Computed values

Formula & System & Theory & Wavenumber of the lowest-lying optical phonon at the Brillouin zone centre (negative if imaginary) [1/cm] \\
\hline
AsSbSeTe2 & sheet & DFT-PBEsol & 51.15 \\